First-principles data

CsPd2S3 [R-3m], (0001) surface
functional: r2SCAN+rVV10
γ_surf: 0.2 J/m²

In14PdGe6S28 [P-1, no. 2], (100) slab
functional: r2SCAN
γ_surf: 0.3 J/m²

nickel platinum silicide (NiPt3Si4) [Pm, no. 6], (011) slab, NM calculation
functional: r2SCAN
γ_surf: 1.3 J/m²

Sn2O5S [P-421c, no. 114], (101) slab
functional: r2SCAN
γ_surf: 0.3 J/m²

Fe-Ir compound Fe2Ir3 [R-3m, no. 166], (0001) slab
functional: r2SCAN
γ_surf: 1.8 J/m²

ordered In0.5Al0.5As [Pna21, no. 33], (010) slab
functional: r2SCAN
γ_surf: 0.6 J/m²

Y2C electride [R-3m, no. 166], (10-14) slab
functional: r2SCAN+rVV10
γ_surf: 1.1 J/m²

In7AlS8 [Pm], (001) surface
functional: r2SCAN+rVV10
γ_surf: 0.8 J/m²

Ca-Pd-Ga compound CaPd2Ga2 [P4/nmm, no. 129], (104) slab
functional: r2SCAN
γ_surf: 1.1 J/m²

WPN [P63mc, no. 186], (10-13) slab
functional: r2SCAN
remark: may be polar
γ_surf: 2.3 J/m²

Fe-Co-Ga compound FeCo3Ga4 [Im-3m, no. 229], (211) slab
functional: r2SCAN
γ_surf: 1.8 J/m²

Hf3Ti3N5 [C2/m], (101) surface
functional: r2SCAN
γ_surf: 1.7 J/m²

Al3Ga5GeO14 [R3, no. 146], (10-14) slab
functional: r2SCAN
remark: perhaps lowered by a distortion
γ_surf: 1.5 J/m²

strontium scandium oxide (Sr3Sc4O9) [R3, no. 146], (01-12) slab
functional: r2SCAN
γ_surf: 1.1 J/m²

ordered ZnSn0.5Ge0.5As2 [I-4, no. 82], (211) slab
functional: r2SCAN
γ_surf: 0.7 J/m²

sodium zirconium indium nitride (Na2Zr2In2N) [P-3m1, no. 164], (0001) slab
functional: r2SCAN+rVV10
γ_surf: 0.5 J/m²

hafnium vanadium silicide (Hf2VSi2) [P4/mbm, no. 127], (001) slab
functional: r2SCAN
γ_surf: 2.5 J/m²

Ta-Ni-Pd compound Ta7Ni18Pd3 [Pmmn, no. 59], (001) slab, NM calculation
functional: r2SCAN
γ_surf: 2.1 J/m²

tantalum oxide (TaO) [Pm-3m, no. 221], (221) slab
functional: PBEsol
γ_surf: 2.6 J/m²

LaKSiO4 [Pnma, no. 62], (201) slab
functional: r2SCAN
γ_surf: 0.8 J/m²

palladium arsenide (Pd9As8) [Fm-3m, no. 225], (100) slab
functional: r2SCAN+rVV10
γ_surf: 1.1 J/m²

lanthanum yttrium hafnium nitride (La2Y5Hf6N15) [C2/m, no. 12], (111) slab
functional: r2SCAN
γ_surf: 1.8 J/m²

Ba-Ca-Ir-Ga compound Ba3Ca3IrGa2 [P-62m, no. 189], (21-30) slab
functional: r2SCAN
γ_surf: 0.5 J/m²

BaAu2O2 [I41/amd], (103) surface
functional: r2SCAN
remark: may be polar
γ_surf: 0.7 J/m²